formula & system & theory & remark & ΔE_onset (O K-edge XAS, relative to the same atom without the defect) [eV] & O K-edge XAS spectral centroid relative to that of the same atom in the absence of the defect [eV] \\
\hline
a-InGaZnO4 model prepared by cooling at 3 K/ps & O atom (neighbours Ga at 1.90 Å (which has 4 O), Ga at 2.06 Å (5 O), In at 2.17 Å (5 O), In at 2.27 Å (5 O); 3.26 Å from the defect) at an O vacancy (charge +2; the missing O was bonded to 1 In, 1 Ga and 2 Zn; nearest metals Zn at 2.1 Å, Zn at 2.2 Å, Ga at 2.2 Å, In at 2.3 Å and Ga at 2.9 Å) & r2SCAN with half a core hole & such values missed their lab check; a learned potential made the glass & 0.45 & 0.19 \\